With HSE06 ΔSCF on r2SCAN+rVV10 geometries, we obtain for a surface Hf atom (bonded to 5 O, and to O of the adsorbate; 1.9 Å below the adsorbate-free surface's top heavy atom) beside reacted EtOH (split into C2H5O (on Hf) and H (on O)) on bare a-HfO2 (at a coverage of 0.84/nm²) (remark: its lab check passed, but had no case like this; one small patch, and a learned potential made the glass; its calibration, in a metal, may not carry over; other products may be lower; less sure for a transition metal in a compound) a Hf 4f7/2 binding energy (referenced to the vacuum level of the adsorbate-free surface, calibrated to one measured line) of 21.58 eV.